{"compound": "Li₅NiF₈", "space_group": "Cmmm, #65", "method": "r2SCAN+U", "density-of-states mass of conduction electrons [mₑ]": 5.8, "effective density of states for electrons at room temperature [per cm³]": 3.5e+20, "ΔE from CBM to opposite-spin CBM [eV]": 1.49, "effective hole mass [mₑ]": 25, "density of states effective mass of holes [mₑ]": 15, "effective DOS Nv (T = 300 K) [per cm³]": 1.5e+21}